DFT results

According to MACE-MPA-0 (machine-learned potential), a neutral Pt vacancy in YPtGa3 (space group I-4m2) (25-atom cell, from the pure elements) has a formation energy of 1.8 eV.
At the PET-MAD-S 1.6 (machine-learned potential) level, a neutral C interstitial in Ge7C (space group P3m1) (32-atom cell, C-rich) shows a formation energy of 1.2 eV.
At the MACE-MPA-0 (machine-learned potential) level, the neutral v_Si defect (site 7 of 7) in W3MoGeSi7 (space group Cm, No. 8) (36-atom supercell, referenced to the pure elements) shows a formation energy of 2.0 eV.
At the DFT (PBE) level, the neutral S_i defect in Hf2S3Se (space group P3m1, No. 156) (24-atom supercell, referenced to the pure elements) (remark: doubtful: it includes the strain energy of another functional's geometry) shows a formation energy of 1.5 eV.
According to DFT (r2SCAN), a neutral Ta vacancy in TaWS2Se2 (space group P3m1) (24-atom cell, from the pure elements) (remark: doubtful: it includes the strain energy of another functional's geometry) has a formation energy of 4.5 eV.
At the DFT (LDA) level, a neutral As vacancy (site 3 of 6) in InGa2Al3As6 (space group Pm) (24-atom cell, from the pure elements) (remark: doubtful: it includes the strain energy of another functional's geometry) shows a formation energy of 3.0 eV.
At the PET-MAD-S 1.6 (machine-learned potential) level, the neutral Li_i defect in GeSiO4 (space group C2221, No. 20) (24-atom supercell, referenced to the pure elements) shows a formation energy of -1.6 eV.
According to DFT (PBE), the neutral Nb_Zr defect in ZrNbO4 (space group P-4m2, No. 115) (24-atom supercell, referenced to the pure elements) has a formation energy of 3.2 eV.
At the DFT (LDA) level, the neutral v_Th defect in ThSc3As4 (space group Pm-3m, No. 221) (32-atom supercell, referenced to the pure elements) (remark: doubtful: it includes the strain energy of another functional's geometry) shows a formation energy of 4.6 eV.
At the DFT (PBE) level, the neutral v_K defect in KBe2BO3F2 (space group R32, No. 155) (36-atom supercell, referenced to the pure elements) shows a formation energy of 6.2 eV.
According to PBE+D3(BJ), the neutral Va_S defect (next to 3 Mo) in MoVS4 (space group P-6m2, No. 187) (24-atom supercell, referenced to the pure elements) has a formation energy of 3.3 eV.
At the MACE-MPA-0 (machine-learned potential) level, a neutral La vacancy in LaPd2Zn (space group P63/mmc) (32-atom cell, from the pure elements) shows a formation energy of 3.5 eV.
According to PET-OMat-S (machine-learned potential), the neutral v_Si defect (site 1 of 2) in GeSi5N8 (space group I-4, No. 82) (28-atom supercell, referenced to the pure elements) has a formation energy of 10.1 eV.
At the DFT (PBEsol) level, a neutral O interstitial in In4P3As (space group R-3m) (32-atom cell, from the pure elements) shows a formation energy of -2.0 eV.
At the MACE-MPA-0 (machine-learned potential) level, the neutral Ge_Si defect in GeSi2C2Sn (space group I-4m2, No. 119) (30-atom supercell, referenced to the pure elements) (remark: doubtful: it relaxed to a cell whose proportions differ from the given one's by over 8%) shows a formation energy of 0.3 eV.
At the DFT (r2SCAN) level, the neutral C_i defect in Ni3PtSi4 (space group Pm, No. 6) (32-atom supercell, referenced to the pure elements) shows a formation energy of 2.8 eV.